crystal & symmetry & case & theory & remark & result \\
\hline
C2H5(ads) on I-precovered Ir(111) with an I areal density of 4.8 × 10^14 cm⁻² & - & slab area 1.03 × 10⁻¹⁴ cm² per cell & rev-vdW-DF2 & - & smallest bond length between C of the adsorbate and Ir of the surface 2.14 Å; length of the longest C-H bond within the adsorbed species 1.11 Å; r(C–C) within the adsorbate 1.52 Å \\
gaseous CHClI2 & - & name: chlorodiiodomethane & G0W0@ωB97X-D3(BJ)//ωB97X-D3(BJ) & - & IE of occupied level 7, numbered from the top with degenerate levels merged 14.6 eV; IE of occupied level 8, numbered from the top with degenerate levels merged 16.1 eV; IE of occupied level 9, numbered from the top with degenerate levels merged 19.9 eV \\
the reaction AlH3(N(CH3)3)* → AlH3* + N(CH3)3* on Ru(0001) precovered with 9.8 O per nm² & - & 1.02 nm² cell & optB88-vdW//rev-vdW-DF2 & the same calculation in rev-vdW-DF2 missed its lab check on clean surfaces' barriers; the barrier may be too high, as the path starts above the reactants' lowest state; any barrier to entering the layer is left out & apparent activation energy relative to the gas-phase reactant -1.99 eV \\
AlH3 adsorbed on Al/Ru-terminated RuAl(110) & - & - & rev-vdW-DF2 & this method missed its lab check on binding energies & harmonic-oscillator adsorption free energy at 10 Pa, 200 °C -2.72 eV; harmonic-oscillator adsorption free energy at 10 Pa, 300 °C -2.49 eV; harmonic-oscillator adsorption free energy at 10 Pa, 400 °C -2.27 eV \\
InP & - & Sn(In)–H(i) center, charge 0, C3v symmetry, atom: the defect's H, with 1 P as neighbours & r²SCAN & - & largest eigenvalue of the on-site force-constant matrix (all other atoms held fixed) 17.7 eV/Å²; on-site force constant along the intermediate principal axis (all other atoms fixed) 2.16 eV/Å²; on-site IFC (softest axis, other atoms fixed) 2.16 eV/Å²; decrease in harmonic zero-point energy on replacing hydrogen with deuterium 67 meV \\
gas-phase dissociative electron attachment e⁻ + Co(CO)2(NO)(py) → Co(CO)2(py)⁻ + NO & - & py: pyridine & r²SCAN-D4//ωB97X-D3(BJ) & not checked against measurements; a ground state's spin is unsure & thermochemical threshold at 0 K 1.32 eV \\
clean Ge(100)-p(2×2) with buckled dimers & - & surface Ge atom (bonded to 3 Ge, and to N of the adsorbate; 0.6 Å below the adsorbate-free surface's top heavy atom) beside the adsorbed product of the step Hf(NMe2)3* → Hf(NMe2)2* + NMe2* (earlier: Hf(NMe2)4 dissociates at its bond to NMe2), at a coverage of 0.78/nm² & r²SCAN ΔSCF on r²SCAN+rVV10 geometries & its lab check passed, but had no case like this; a 3p hole stands in for the 3d one; the product may have lower forms & Ge 3d5/2 binding energy (referenced to the vacuum level of the adsorbate-free surface, calibrated to one measured line) 34.32 eV; XPS chemical shift of Ge 3d5/2 from the substrate component 0.52 eV; initial-state contribution to the Ge 3d5/2 core-level shift relative to the substrate peak 0.50 eV; screening component of the substrate-referenced germanium 3d5/2 binding-energy shift 0.02 eV \\
single C atom on free-standing graphene, V6 pore, 6 rim C–H terminations (one H per rim atom) & - & - & rev-vdW-DF2 on r²SCAN+rVV10 geometries & barely checked against measurements; a lower site may be missing; a lower state that displaces an atom of the sheet isn't counted & energy released on binding the free atom at its most stable site 4.01 eV; energy relative to an adatom on the pristine sheet, at its deepest site -2.68 eV \\
intermediate in the aqueous cleavage of the Si-O bond of Si(OH)3-OSi(CH3)3 (a cluster model of a silylated oxide or low-k film) by OH⁻ & - & 3 further explicit waters, etchant at 1 mol/L, associative path; at this point: adduct & B3LYP-D4/C-PCM & - & d(Si–O) for the bond to the leaving group 1.684 Å \\
hexagonal SiC & P6_3mc & Sn_Si at the C-core 90° Shockley partial in the basal plane, 4H polytype, Burgers vector 1/3⟨1-100⟩, line along ⟨11-20⟩, glide plane (0001), core structure: glide set, with the single-period reconstruction, one defect per 12.3 Å of line & r²SCAN & this method missed its lab check in Si; the clean core has a lower form, which was corrected for & binding energy to the dislocation in charge state 0 (positive = attractive) 0.91 eV \\
gaseous methanesulfonic acid (MeSO3H) & - & O atom (bonded to H and S), isolated molecule & all-electron r²SCAN ΔSCF on r²SCAN+rVV10 geometries & - & O 1s BE shift from O with 2 bonded H neighbors in H2O vapor 0.38 eV \\
beta-Si3N4 & P6_3/m & C(N)–H(i) center, N site with Si coordination number 3 and average bond distance 1.73 Å, supercell moment 0 μB for charge +2, 1 μB for charge +1, metastable atomic arrangement for charge +1 & HSE06 + one-dimensional multiphonon theory & a lower electronic state was found; one charge is never the lowest (negative U); the pair isn't bound at some charges; one vibration describes it poorly; other routes probably dominate; such values missed their lab check badly, and real capture can be far faster & electron-capture cross section of the +2 charge state at 300 K, direct multiphonon process 1.1e-21 cm²; electron-capture cross section of the +2 charge state at 150 K, direct multiphonon process 1.6e-21 cm²; electron-capture cross section of the +2 charge state at 450 K, direct multiphonon process 1.5e-21 cm²; direct multiphonon electron capture coefficient at 300 K for the defect in charge state +2 1.6e-14 cm³/s; apparent activation energy for thermally activated electron capture, from σn(T) near 300 K, capture at charge +2 0.00 eV \\
otherwise clean GaN(10-10) & - & reaction GaCl2* → GaCl* + Cl* (decomposition of an adsorbed fragment; the group's Cl moves to a surface N atom that is two bonds from its site, and its Ga atom bonds to a surface Ga atom that is three or more bonds from its site) at two bonded surface atoms (Ga-H and N-GaCl2), 1.32 nm² cell & transition-state theory on rev-vdW-DF2//r²SCAN+rVV10 & r2SCAN+rVV10 missed its lab check on barriers; a higher saddle may lie on the way; a spin crossing wasn't calculated; the surface rearranged as it relaxed & log10 of k in 1/s for the activated step at a temperature of 700 °C 1.0; log10 of k in 1/s for the activated step at a temperature of 900 °C 3.1; log10 of k in 1/s for the activated step at a temperature of 1100 °C 4.6 \\
amorphous In-Zn oxide (In:Zn = 2:1) & - & O atom (bonded to 3 In and 1 Zn at 1.91 to 2.64 Å), defect-free, quenched sample 6 & HSE06 on r²SCAN geometries & such values missed their lab check; a learned potential made the glass & ¹⁷O QCC (C_Q) 3.81 MHz \\
the aqueous cleavage of the Al-O bond of AlCl2(H2O)-OAl(OH)2(H2O) (a cluster model of Al2O3) by H2O2 (keeping its O-O bond) & - & 3 further explicit waters, etchant at 1 mol/L, a path on which the metal first binds the new group & PBE0-D3(BJ)/SMD//B3LYP-D4 & this method missed its lab check; the change with temperature is unreliable; the metal has fewer neighbors than in many solids, so may react far more easily than its film; the metal may hold too few waters; ωB97M-V's barriers on metals are below measured ones; forms with a further bridge, which can be much lower, were left out & lg(k/s⁻¹) per bond from Eyring theory at 80 °C and c(etchant) = 1 mol/L 4.0 \\
product complex of the gas-phase protolysis MoCp2Cl2 + HI → MoCp2ClI + HCl & - & singlet spin state & PBE0-D3(BJ)//ωB97X-D3(BJ) & not checked against measurements & H_rel (298 K, separated reactants as zero) -66.3 kJ/mol \\
bare Ta(110) & - & ordered monolayer of the phosphonic acid C10H6F17O3P (R-PO(OH)2 → RPO3* + H2, R = 1H,1H,2H,2H-perfluorodecyl), 2.61 molecules per nm², 1 per cell & optB88-vdW on rev-vdW-DF2 geometries & not checked against measurements & reaction energy per molecule relative to the uncoated surface and gas-phase molecules (negative = favorable) -5.06 eV \\
reaction of WF4I2 with HI to form WF3I3 and HF in the gas phase & - & - & CCSD(T)//ωB97X-D3(BJ) & the same calculation in ωB97M-V missed its lab check on transition metals' reaction enthalpies & enthalpy of reaction at 298 K 35.3 kJ/mol \\
H–Si(100)(2×1) with one Si–H bond per dimer atom & - & band of the C-C stretch of CH bonded to two C (mixed with the bend of CH bonded to two C; the 3rd highest in wavenumber of 4 such; one mode per cell) at the reacting site after the step Si-H* + SiPh(OMe)3 → Si-SiPh(OMe)2* + MeOH, computational cell 1.2 nm² in area & PBEsol & not checked against measurements; the product may have lower forms; rough, from few k-points & IR intensity per cell summed over both in-plane directions 0.3 km/mol \\
(101) α-cristobalite SiO2 bearing 4.9 OCH3 groups per nm² & - & etch step (*O)3Si(OCH3) + HCl(g) → (*O)2SiCl(OCH3) + *OH (HCl breaking the Si-O back bond), simulation box with 1.63 nm² in-plane area & rev-vdW-DF2//r²SCAN+rVV10 & not checked against measurements & ΔE_ads prior to reaction (< 0 when bound) -0.36 eV; ΔE (separated reactants → product) 1.12 eV; E(product) − E(separated reactants) at the best site found 0.29 eV \\
cluster of 5 rhenium atoms on a bare (10-10)-oriented wurtzite ZnO substrate & - & adsorption only, no surface reaction & r²SCAN+rVV10 & this method missed its lab check; rests on an intact structure that is metastable against reacting with the surface; the flat form isn't level & relative energy of the upright or heaped isomer with respect to the flat-lying isomer -1.09 eV \\
H2* + I* → HI* + H* on the silicon-terminated (110) surface of Mo5Si3 & - & - & r²SCAN+rVV10//rev-vdW-DF2 & the same calculation in rev-vdW-DF2 missed its lab check & reaction barrier referenced to the separately adsorbed reactants 1.40 eV \\
amorphous In-Ga oxide (In:Ga = 2:1) & - & In atom (with a share of the trapped electrons; neighbours O at 2.14, 2.15, 2.24, 2.37 and 2.50 Å; nearest metal In at 2.77 Å; 2.98 Å from the defect) at interstitial H (charge -1; as a hydroxyl; nearest metals Ga at 2.4 Å, In at 2.7 Å, In at 2.8 Å, Ga at 2.8 Å and In at 3.0 Å) & r²SCAN & such values missed their lab check, which had only other elements; a learned potential made the glass; it may ionize in a larger cell; metals trap two of the electrons, and in HSE06 such forms are almost never as stable as charge +1 & indium-115 quadrupolar coupling C_Q -217 MHz; electric-field-gradient (EFG) asymmetry η 0.16 \\
surface-bound Co(CH3C(O)CC(CH3)O) on CoSi2 (110), Co/Si-terminated & - & - & rev-vdW-DF2 & - & smallest bond length between Co of the adsorbate and Si of the surface 2.35 Å; shortest Co(adsorbate)–Co(surface) bond length 2.59 Å; smallest bond length between O of the adsorbate and Si of the surface 1.73 Å; smallest bond length between C of the adsorbate and Co of the surface 2.06 Å; r_max(C–C), adsorbate-internal bonds 1.50 Å; length of the longest C-O bond within the adsorbed species 1.37 Å \\
S segregated to the coincidence interface between W(001) and TiN(001) & - & Γ = 1/0.80 atoms/nm², 8:9 interface supercell, twisted by 45°, TiN lattice strained -0.2% and -0.2% & RPBE & the same calculation in r2SCAN missed its lab check; an idealized interface, with no sites tried inside the TiN & Rice-Wang change in work of separation per solute atom, solute on the TiN fracture surface (negative if embrittling) 0.16 eV \\
monoclinic HfO2 & P2_1/c & point defect Nb(Hf), most stable geometry for each charge state & r²SCAN & not checked against measurements & V_rel (q = 0) -0.9 Å3 \\
rock salt AlN with Mg on 37.5% of the cation sites and Mo on 12.5% of the cation sites & - & stress-free, one quasi-random Al24Mg18Mo6N48 cell & PBEsol & the same calculation in r2SCAN+rVV10 missed its lab check; an electronic state is unsure; a structure has almost no gap, so the k-mesh may be too coarse & ΔE relative to wurtzite -59.4 meV per formula unit \\
Mo & Im-3m & B-C pair (interstitial B and interstitial C), 108-site supercell, 1.64 Å apart, sharing 3 host neighbours, B beside 6 Mo, C beside 6 Mo & r²SCAN & not checked against measurements; the interaction reaches far, so further shells and periodic images may matter & Eb (positive if bound) -0.124 eV \\
tetragonal Ta4N3 & I4/mmm & point defect Fe(N), B1-derived structure with ordered vacancies, energetically preferred inequivalent site & PBEsol on r²SCAN geometries & not checked against measurements & Fe impurity formation energy, referenced to bulk Fe and N2 5.74 eV \\
monoclinic (P21/c) Hf0.5Zr0.5O2 with Ti on 12.5% of the cation sites & - & clamped to the polar phase's (001) plane at -2% biaxial strain, in its own lowest orientation, one quasi-random Hf14Zr14Ti4O64 cell & r²SCAN & not checked against measurements & shortest lattice parameter of the pseudocubic cell 4.909 Å; second-longest pseudocubic lattice parameter 5.161 Å; pseudocubic long-axis length 5.330 Å \\
In2O3 (amorphous) & - & O atom (bonded to 3 In; 2.71 Å from the defect) at an O vacancy (charge 0; the missing O was bonded to 4 In; nearest metals In at 2.0 Å, In at 2.2 Å, In at 2.5 Å, In at 2.5 Å and In at 3.4 Å) & r²SCAN & such values missed their lab check; a learned potential made the glass; it may ionize in a larger cell & ¹⁷O QCC (C_Q) 4.59 MHz; electric-field-gradient (EFG) asymmetry η 0.46 \\
AlN & - & point defect K(Al), q = -1, S = 1/2, approximate Cs symmetry & PBEsol on HSE06 geometries & - & net spin magnetization summed over all Al sites 0.02 electrons; net spin magnetization summed over all K sites 0.05 electrons; net spin magnetization summed over all N sites 0.93 electrons \\